| Compound | Space group | Theory | Hole conductivity effective mass (directional harmonic mean) [m_e] |
|---|---|---|---|
| Pb2Zn2S3Te | Amm2 | AM05 | 0.547 |
| Cd₅HgS₃Te₃ | Cm | HLE17 | 0.351 |